Simulation summary

We ran r2SCAN+rVV10 on KLiPtBr6 (P312) and found that its E above hull is 69 meV/atom, its cohesive energy is 2.95 eV atom⁻¹, its ρ_calc is 4.36 g/cm³ and its formation energy E_f calculated with spin–orbit coupling (SOC) is -0.997 eV atom⁻¹.
When Na2RhO3 (C2/m) is calculated with r2SCAN, the calculated band gap E_g is 0.00 eV.
We ran r2SCAN on Nb4GeC2N (No. 187) and found that its cell volume per atom is 12.8 Å³ per atom.
We ran r2SCAN+rVV10 on CsKZrSe3 (C2/c) and found that its K NQCC (absolute value) is 1.65 MHz, its position of the highest-frequency peak in the potassium NQR spectrum is 0.900 MHz, its Zr-site V_zz is -3.91 ×10²¹ V/m², its asymmetry parameter η of the Zr EFG tensor is 0.43, its Zr NQCC (absolute value) is 16.7 MHz and its position of the highest-frequency peak in the zirconium NQR spectrum is 4.83 MHz.
When CaMg3Rh (P21/m) is calculated with r2SCAN, the interband contribution to ε_2 at 3 eV is 7.3 and the interband contribution to ε_2 at 5 eV is 2.6.
We ran r2SCAN on Y5In2Si (yttrium indium silicide) (No. 55) (remark: metallic, and in good metals electrons carry most of the heat) and found that its Pugh's ductility index (B/G) is 1.95, its v_l is 3.99 km/s, its transverse wave speed c_T is 2.21 km/s, its Debye velocity is 2.46 km/s, its Debye temperature θ_D is 242 K and its glass limit of κ_lat is 0.51 W/(m K).
When Y3Pd2Ga4 intermetallic (No. 12) is calculated with r2SCAN, the Bader volume averaged over Y sites is 15.7 Å3, the Bader volume averaged over Pd sites is 24.9 Å3 and the Bader volume averaged over Ga sites is 20.9 Å3.
We ran r2SCAN+rVV10 on Sn3O2F2 (Pnma) and found that its hole effective mass along the a axis is 0.99 mₑ, its hole effective mass along the c axis is 2.0 mₑ and its m_h* (∥ b) is 15 mₑ.
When Rb2Ag2HfTe4 (C222) is calculated with r2SCAN+rVV10, the shear modulus is 11.5 GPa, the Young's modulus E is 29.6 GPa, the Poisson ratio (ν) is 0.29, the ρ_calc is 5.80 g/cm³, the bulk modulus −V(∂P/∂V) is 23.0 GPa and the universal elastic anisotropy index is 0.17.
We ran r2SCAN on PuWB3 (plutonium tungsten boride) (No. 11) and found that its formation energy from the elements is -0.53 eV atom⁻¹.
We ran r2SCAN+rVV10 on La3AsS2 (No. 71) and found that its plasma frequency is 4.71 eV, its RMS Fermi velocity is 7.19 ×10⁵ m/s, its ρ·λ is 16.3 ×10⁻¹⁶ Ω m², its ω_p,min is 4.53 eV, its maximum Drude plasma frequency is 4.93 eV and its ρ_0λ along the best axis is 15.3 ×10⁻¹⁶ Ω m².
We ran r2SCAN+rVV10 on RbLu5Te8 (rubidium lutetium telluride) (No. 12) and found that its avg. Bader charge (Rb) is 0.85 e, its avg. Bader charge (Lu) is 1.80 e and its avg. Bader charge (Te) is -1.23 e.
When C12H9O3PSe (R3c) is calculated with r2SCAN+rVV10, the number of electrons in occupied 2p states per C atom is 2.8, the centroid of the occupied C 2p PDOS (E_VBM = 0) is -4.91 eV, the number of electrons in occupied 1s states per H atom is 0.7, the centroid of the occupied H 1s PDOS (E_VBM = 0) is -6.66 eV, the number of electrons in occupied 3p states per P atom is 2.4 and the centroid of the occupied P 3p PDOS (E_VBM = 0) is -6.12 eV.
When La3Ru2In2 intermetallic (No. 62) is calculated with r2SCAN, the formation energy from the elements is -0.50 eV atom⁻¹.
We ran r2SCAN on ZnIn12Bi3 (P4/mmm) and found that its cell volume per atom is 27.3 Å³ per atom.
We ran r2SCAN shifted to the HSE06 gap with spin–orbit coupling on bismuth orthoborate (No. 167) and found that its photon energy hν at the 1 per micron onset of direct absorption is 3.06 eV, its calculated blueshift of the absorption onset from the bandgap is 0.05 eV, its photon energy hν at the 10 per micron onset of direct absorption is 3.85 eV, its α_direct at λ = 589 nm is 0.00 per μm and its photovoltaic efficiency limit of a 0.5 μm film from direct optical transitions is 3.8 %.
When CsAuSnS3 (cesium gold tin sulfide) (No. 12) is calculated with r2SCAN+rVV10, the energy separation between the two highest valence bands is 0.01 eV.
When K2Cr2US6 (C2/m) is calculated with r2SCAN, the calculated min. direct gap is 0.36 eV and the calculated fundamental gap including spin–orbit effects is 0.24 eV.
We ran r2SCAN+U+rVV10 on Cs3NaMn2Cl9 (P-3m1) and found that its magnetization is 0.26 T and its spin polarisation at the Fermi level is 100 %.
We ran r2SCAN+rVV10 on CsTl2NpCl8 (cesium thallium neptunium chloride) (No. 2) and found that its d_NN(Np–Cl) is 2.59 angstrom, its d_NN(Tl–Cl) is 2.88 angstrom and its d_NN(Cs–Cl) is 3.46 angstrom.
We ran r2SCAN+rVV10 on SrBiSe3 (strontium bismuth selenide) (No. 12) and found that its number of electrons in occupied 6s states per Bi atom is 1.9, its centroid of the occupied Bi 6s PDOS (E_VBM = 0) is -10.34 eV, its number of electrons in occupied 6p states per Bi atom is 2.3, its number of electrons in occupied 4p states per Se atom is 4.8 and its centroid of the occupied Se 4p PDOS (E_VBM = 0) is -2.11 eV.
When CaCuGa2Al (I-4m2) is calculated with r2SCAN, the real permittivity ε′ at 633 nm is 4.3 and the imaginary dielectric function ε_2(633 nm) is 20.
We ran r2SCAN on HfZrPdAu intermetallic (No. 99) and found that its d_NN(Hf–Pd) is 2.78 angstrom and its d_NN(Zr–Au) is 2.86 angstrom.
When ScMg2Cu9 intermetallic (No. 166) is calculated with r2SCAN, the cell volume per atom is 13.8 Å³ per atom.
When Ir2VGa intermetallic (No. 123) is calculated with r2SCAN, the d_NN(Ir–Ga) is 2.64 angstrom and the d_NN(Ir–V) is 2.65 angstrom.
We ran r2SCAN on HfPN3 (No. 15) and found that its Pugh's ductility index (B/G) is 1.80, its v_l is 6.94 km/s, its transverse wave speed c_T is 3.92 km/s, its Debye velocity is 4.36 km/s, its Debye temperature θ_D is 588 K and its glass limit of κ_lat is 1.7 W/(m K).
We ran r2SCAN+U on Co2FeF8 (cobalt iron fluoride) (No. 42) and found that its Pugh's ductility index (B/G) is 3.02, its v_l is 6.17 km/s, its transverse wave speed c_T is 2.96 km/s, its Debye velocity is 3.32 km/s, its Debye temperature θ_D is 446 K and its glass limit of κ_lat is 1.4 W/(m K).
When Sc4MgPdGa2 (R-3m) is calculated with r2SCAN, the ratio of absorption cross-section to particle volume for a small sphere suspended in water at wavelengths of 400 to 700 nm is 18 μm²/μm³ and the ratio of absorption cross-section to particle volume for a small sphere suspended in water at wavelengths of 700 to 1350 nm is 5.5 μm²/μm³.
When Cr2Pt9Ge (chromium platinum germanide) (No. 123) is calculated with r2SCAN, the worst-axis ρ_0λ is 15.2 ×10⁻¹⁶ Ω m² and the spin polarization of the current is 6 %.
When aluminum tantalate (No. 88) is calculated with r2SCAN, the incompressibility is 258 GPa.
When Mn2AuC (manganese gold carbide) (No. 194) is calculated with r2SCAN, the plasma frequency is 2.36 eV, the RMS Fermi velocity is 2.64 ×10⁵ m/s, the ρ·λ is 25.8 ×10⁻¹⁶ Ω m², the ω_p,min is 1.85 eV, the maximum Drude plasma frequency is 2.57 eV and the ρ_0λ along the best axis is 21.5 ×10⁻¹⁶ Ω m².
We ran r2SCAN on LaPdGa3 (Cmcm) and found that its plasma frequency is 4.46 eV, its RMS Fermi velocity is 6.05 ×10⁵ m/s, its ρ·λ is 16.2 ×10⁻¹⁶ Ω m², its ω_p,min is 4.00 eV, its maximum Drude plasma frequency is 4.73 eV and its ρ_0λ along the best axis is 14.3 ×10⁻¹⁶ Ω m².